Nb₂Re₇ (space group P3̄m1), in the unit cell of V₂Re₇
functional: HSE06
density of electronic states g(E) within roughly 0.2 eV on either side of the Fermi level: 0.565 states/eV per atom